According to r2SCAN, Al,Nb co-doped antipolar orthorhombic Pbca ZrO<sub>2</sub> with 12.5% Al and 12.5% Nb on the cation sites (fully relaxed Zr<sub>24</sub>Al<sub>4</sub>Nb<sub>4</sub>O<sub>64</sub> supercell, one special quasi-random structure) (remark: not checked against measurements) has a theoretical band-gap energy (counting any defect levels) of 3.27 eV.

According to r²SCAN+rVV10, the reaction Si-O + H2O → Si-OH + H-O of one molecule with one Si-O bond in amorphous-phase ZrSiO<sub>4</sub> (single reaction site chosen for low E<sub>product</sub>, 1.62 Å bond, first shell of attacked Si: 4 O, of leaving O: 1 Si and 2 Zr, θ at O = 90° and 171° relative to the bond) (remark: a learned potential made the glass; other bonds change too; the attacked bond doesn't fully break; a higher saddle may lie on the way) has a zero-point energy correction to the transition-state energy relative to the free gas and the empty glass of 0.07 eV.

At the RPBE//r²SCAN+rVV10 level, aniline adsorbed on H/Ru(0001) (θ = 1 ML, fcc hollows) (supercell area of 1.01 nm²) (remark: not checked against measurements) shows an adsorption energy for molecular (undissociated) adsorption, negative if favourable of 0.38 eV.

According to r²SCAN+rVV10, the reaction Sr-O + H2O → Sr-OH + H-O of one molecule with one Sr-O bond in amorphous-phase SrTiO<sub>3</sub> (at one 2.63 Å bond picked for a low transition state, with the attacked Sr bonded to 7 O, and the leaving O to 1 Ti and 3 Sr at angles of 90°, 118° and 145° to the bond, at the transition state) (remark: a learned potential made the glass; other bonds change too; the attacked bond doesn't fully break) has a Bader charge on the attacked Sr atom of 1.62 e, a Bader charge q(O) of the leaving atom of -1.31 e, a Bader charge of the molecule-derived O of -1.35 e and a QTAIM charge of the transferred H atom of 0.60 e.

At the rev-vdW-DF2 on r²SCAN+rVV10 geometries level, one He atom in a-SiO<sub>2</sub> after densification (most favorable site in one cell, center to nearest glass atom 3.01 Å before insertion, shortest contact after insertion 3.01 Å for He–O) (remark: not checked against measurements; the glass is a bond-switching model) shows an E(host + dissolved gas) − E(host) − E(free gas) of -0.06 eV.

According to r²SCAN on r²SCAN+rVV10 geometries, a free-standing (010) slab of polar orthorhombic (Pca21) HfO<sub>2</sub> with 6 cation layers (polar along c, each face carrying 1 H<sub>2</sub>O per 26 Å² surface cell) (remark: the same calculation in r2SCAN+rVV10 missed its lab check) has a surface energy γ (mean of both faces, relative to the crystal and free H2O at 0 K) of 0.87 J/m² and a ΔE per adsorbed H<sub>2</sub>O with respect to the clean film (negative when adsorption is favored) of -1.994 eV.

According to HSE06, the N<sub>O</sub>–C<sub>O</sub> center in corundum (alumina) (charge 0, spin 1/2, about C1 symmetry, nucleus: Al with 5 O at 1.85 to 2.06 Å, 2.38 Å from the atom with the most spin) has a ²⁷Al C<sub>Q</sub> of -6.22 MHz, an electric field gradient asymmetry parameter of 0.74, a local spin population from Voronoi analysis of 0.056 electrons, a s-projected spin magnetization within the atom's PAW sphere of 0.004 electrons, a PAW-sphere p spin population of the atom of 0.014 electrons and an atomic d spin population ρ<sub>d</sub> (PAW sphere) of 0.009 electrons.

According to ωB97M-V//ωB97X-D3(BJ), the gas-phase dissociation AlMe2(NSi2H6)⁻ → AlMe(NSi2H6)⁻ + CH3 (remark: not checked against measurements) has an energy change on dissociation at 0 K of 2.28 eV.

According to ωB97M-V//r²SCAN+rVV10, the reaction N-H* + HfCp(NMe2)3 → N-Hf(NMe2)3* + CpH (HfCp(NMe2)3 = (cyclopentadienyl)tris(dimethylamido)hafnium) on AlN(0001), with NH2 on three in four of the top Al atoms and NH3 on the rest (1.00 nm² cell) (remark: not checked against measurements; other bonds change too; the gaseous product is hardly bound there; the polar slab has an unscreened field) has an E(adsorbed products) − E(separated reactants) of 0.50 eV.

According to scalar-relativistic r²SCAN, an isolated neutral Mo–Pb atom pair (lowest-energy state found, ratio of the interatomic potential to the unscreened nuclear repulsion) (remark: not checked against measurements) has a Coulomb screening factor for atoms 0.4 Å apart of 0.0633, a Coulomb screening factor for atoms 0.45 Å apart of 0.0498, a Coulomb screening factor for atoms 0.5 Å apart of 0.0397, a Coulomb screening factor for atoms 0.6 Å apart of 0.0263, a Coulomb screening factor for atoms 0.7 Å apart of 0.0180 and a Coulomb screening factor for atoms 0.8 Å apart of 0.0122.

At the PBEsol level, interstitial N at the coincidence interface of Al-terminated θ-CuAl2(001) with Ti(0001) (one impurity atom per 1.08 nm², near-coincidence match of 3:15 surface cells, in-plane rotation 15°, misfit accommodated by straining the titanium 0.1% and -3.6%) (remark: the same calculation in r2SCAN missed its lab check; an idealized interface, with no sites tried inside the Ti; the partner has distorted; the interface was relaxed in a higher electronic state; the conductor would break within itself first) shows a Rice-Wang embrittlement energy per solute atom, signed negative for embrittlers and positive for cohesion enhancers, solute ending up on the Ti fracture surface of -0.23 eV.

At the r²SCAN+rVV10//rev-vdW-DF2 level, Mo(N(CH3)2)4 adsorbed on Mo(110) precovered with 14.3 Si per nm² (A = 1.75 nm²) (remark: the same calculation in rev-vdW-DF2 missed its lab check on clean surfaces; includes a transfer of charge that depends on the cell, and is probably overstated; an adsorbed state may be short-lived; it binds differently on the clean surface) shows a change in adsorption energy relative to the clean surface (positive = weaker binding) of 2.86 eV.

According to r2SCAN, La on Pt's site at the intrinsic stacking fault on (111) in Pt (Fm-3m) (remark: not checked against measurements) has a ΔE<sub>seg</sub> (site adjacent to the fault plane, nearest position, negative = segregation favored) of -0.519 eV.

According to HSE06, N<sub>F</sub> in rutile magnesium fluoride has a PL FWHM (300 K, hole capture, initial charge -1) of 0.84 eV.

At the optB88-vdW//rev-vdW-DF2 level, the conversion of Si<sub>2</sub>H<sub>6</sub>* and Br* into SiH<sub>3</sub>SiH<sub>2</sub>* and HBr* over the silicon-terminated (10-11) facet of hexagonal MoSi<sub>2</sub> (remark: the same calculation in rev-vdW-DF2 missed its lab check; the surface itself rearranges) shows an E<sub>a</sub> relative to separately adsorbed reactants of 1.73 eV.

At the LAK on r²SCAN geometries level, an O atom (bonded to 2 In and 1 Ga; 3.77 Å from the defect) at interstitial H (charge +1; as a hydroxyl; nearest metals In at 2.5 Å, In at 2.6 Å, Ga at 2.6 Å, In at 2.6 Å and In at 2.7 Å) in amorphous ternary oxide containing indium and gallium in a mole ratio of 2 to 1 (remark: such values missed their lab check; a learned potential made the glass) shows a NQCC C_Q for ¹⁷O of 6.00 MHz.